Computed values

Compound; Space group; Case; Theory; Result
(001)-oriented Ca2PN3 surface; No. 64; 5.6 Å thin film; HSE06; "mean distance to the nearest neighbour 1.855 Å; distance between the film's outermost nuclei 4.409 Å; shortest distance between two atoms 1.595 Å"
(110)-oriented post-perovskite calcium iridate surface; -; 9.0 Å thin film; PBEsol; "mean distance to the nearest neighbour 1.995 Å; distance between the film's outermost nuclei 8.331 Å; shortest distance between two atoms 1.837 Å"
HfTiNiSi2; I-4m2; (100) surface, 7.6 Å film; r2SCAN; "mean distance to the nearest neighbour 2.445 Å; distance between the film's outermost nuclei 6.346 Å; shortest distance between two atoms 2.318 Å"
(001)-oriented Ti6CO2 surface; No. 58; 17.8 Å thin film; r2SCAN; "mean distance to the nearest neighbour 2.065 Å; distance between the film's outermost nuclei 16.32 Å; shortest distance between two atoms 1.948 Å"
V2MoPd; -; film, in (110) orientation,, thickness ~11 Å, Zn replacing the outermost Pd atoms; PBEsol; "mean distance to the nearest neighbour 2.538 Å; height between the outermost atoms 8.788 Å; distance from a replaced site to the nearest atom of the rest of the film 2.690 Å"
ScCoP; Pnma; (010) surface, 5.6 Å film; r2SCAN; "mean distance to the nearest neighbour 2.347 Å; distance between the film's outermost nuclei 3.838 Å; shortest distance between two atoms 2.132 Å"
(11-20)-oriented La2Pd2SiAs surface; No. 187; 4.3 Å thin film; r2SCAN; "mean distance to the nearest neighbour 2.609 Å; distance between the film's outermost nuclei 2.442 Å; shortest distance between two atoms 2.347 Å"
Fe6SiGe2; P-62m; (10-10) surface, 11.2 Å film; PBEsol; "mean distance to the nearest neighbour 2.349 Å; distance between the film's outermost nuclei 9.736 Å; shortest distance between two atoms 2.258 Å"
(001)-oriented ordered LiTe0.5S1.5 surface; No. 14; 3.8 Å thin film; PBEsol; "mean distance to the nearest neighbour 2.381 Å; distance between the film's outermost nuclei 2.028 Å; shortest distance between two atoms 2.356 Å"
Ta3GeSi5; -; film, in (001) orientation,, approximately 13 Å in thickness, {0001}-oriented in the parent hexagonal frame, platinum in place of the outermost silicon; PBEsol; "mean distance to the nearest neighbour 2.601 Å; height between the outermost atoms 11.39 Å; distance from a replaced site to the nearest atom of the rest of the film 2.662 Å"
NbRhCuIn; F-43m; (110) surface, 4.4 Å film; r2SCAN; "mean distance to the nearest neighbour 2.614 Å; distance between the film's outermost nuclei 2.857 Å; shortest distance between two atoms 2.463 Å"
(010)-oriented Mg3SeTe2 surface; No. 9; 20.0 Å thin film; HSE06; "mean distance to the nearest neighbour 2.632 Å; distance between the film's outermost nuclei 18.22 Å; shortest distance between two atoms 2.499 Å"
MgLaGa2Al; I-4m2; (100) surface, 6.5 Å film; r2SCAN; "mean distance to the nearest neighbour 2.733 Å; distance between the film's outermost nuclei 4.707 Å; shortest distance between two atoms 2.523 Å"
(100)-oriented La3AlO surface; No. 63; 7.6 Å thin film; r2SCAN; "mean distance to the nearest neighbour 2.562 Å; distance between the film's outermost nuclei 6.041 Å; shortest distance between two atoms 2.412 Å"
Zr4Sn2CN; P-3m1; (11-20) surface, 5.0 Å film; r2SCAN; "mean distance to the nearest neighbour 2.377 Å; distance between the film's outermost nuclei 3.295 Å; shortest distance between two atoms 2.103 Å"
Ti4CSb2; -; film, in (001) orientation,, ca. 14 Å thick, in the ordered crystal's own setting, outermost Ti sites occupied by Hf; PBEsol; "mean distance to the nearest neighbour 2.311 Å; height between the outermost atoms 11.66 Å; distance from a replaced site to the nearest atom of the rest of the film 2.116 Å"
(100)-oriented Co5Ag3 surface; No. 44; 5.3 Å thin film; PBEsol; "mean distance to the nearest neighbour 2.369 Å; distance between the film's outermost nuclei 4.511 Å; shortest distance between two atoms 2.256 Å"
(110)-oriented CaYAuAg surface; No. 216; 5.0 Å thin film; r2SCAN; "mean distance to the nearest neighbour 2.899 Å; distance between the film's outermost nuclei 3.249 Å; shortest distance between two atoms 2.837 Å"
ScAs (scandium arsenide); -; film, in (001) orientation,, thickness ~14 Å, Ti replacing the outermost Sc atoms; PBEsol; "mean distance to the nearest neighbour 2.580 Å; height between the outermost atoms 10.84 Å; distance from a replaced site to the nearest atom of the rest of the film 2.421 Å"
(11-20)-oriented ordered YCuGe0.5Sn0.5 surface; No. 156; 4.4 Å thin film; r2SCAN; "mean distance to the nearest neighbour 2.631 Å; distance between the film's outermost nuclei 2.889 Å; shortest distance between two atoms 2.494 Å"
Bi2Ti2O7 (bismuth pyrotitanate); No. 12; (110)-oriented surface, 11.2 Å thin film; HSE06; "mean distance to the nearest neighbour 1.865 Å; distance between the film's outermost nuclei 9.944 Å; shortest distance between two atoms 1.728 Å"
V4Pt; R-3m; (10-11) surface, 10.5 Å film; r2SCAN; "mean distance to the nearest neighbour 2.409 Å; distance between the film's outermost nuclei 9.403 Å; shortest distance between two atoms 2.324 Å"
(11-20)-oriented ordered Rb0.5K0.5ZnP surface; No. 164; 4.0 Å thin film; r2SCAN; "mean distance to the nearest neighbour 2.580 Å; distance between the film's outermost nuclei 4.218 Å; shortest distance between two atoms 2.197 Å"
YNiCu; -; film, in (110) orientation,, ca. 9 Å thick, in the ordered crystal's own setting, outermost Cu sites occupied by Zn; PBEsol; "mean distance to the nearest neighbour 2.464 Å; height between the outermost atoms 7.909 Å; distance from a replaced site to the nearest atom of the rest of the film 2.311 Å"
(10-10)-oriented CsMo3S3 surface; No. 176; 8.0 Å thin film; r2SCAN; "mean distance to the nearest neighbour 2.628 Å; distance between the film's outermost nuclei 5.308 Å; shortest distance between two atoms 2.485 Å"
(11-20)-oriented ordered K0.5Na0.5HgBr3 surface; No. 148; 7.1 Å thin film; r2SCAN; "mean distance to the nearest neighbour 2.693 Å; distance between the film's outermost nuclei 6.358 Å; shortest distance between two atoms 2.510 Å"
(001)-oriented Ni8Sn2Sb surface; No. 71; 5.5 Å thin film; r2SCAN; "mean distance to the nearest neighbour 2.500 Å; distance between the film's outermost nuclei 3.704 Å; shortest distance between two atoms 2.474 Å"
Ru2Ni2Cu; I4/mmm; (110) surface, 7.4 Å film; r2SCAN; "mean distance to the nearest neighbour 2.444 Å; distance between the film's outermost nuclei 5.436 Å; shortest distance between two atoms 2.409 Å"
VIr8; -; film, in (110) orientation,, ~11 Å slab cut parallel to {100} of the cubic parent structure, with Rh occupying the outermost Ir sites; PBEsol; "mean distance to the nearest neighbour 2.609 Å; height between the outermost atoms 9.282 Å; distance from a replaced site to the nearest atom of the rest of the film 2.574 Å"
AcLaS4; Cm; (010) surface, 7.7 Å film; HSE06; "mean distance to the nearest neighbour 2.589 Å; distance between the film's outermost nuclei 5.265 Å; shortest distance between two atoms 2.104 Å"
LaNiGe2; Pnma; (001) surface, 5.2 Å film; r2SCAN; "mean distance to the nearest neighbour 2.516 Å; distance between the film's outermost nuclei 3.508 Å; shortest distance between two atoms 2.310 Å"
ZrAu2Ga; Fm-3m; (110) surface, 7.0 Å film; r2SCAN; "mean distance to the nearest neighbour 2.831 Å; distance between the film's outermost nuclei 4.880 Å; shortest distance between two atoms 2.768 Å"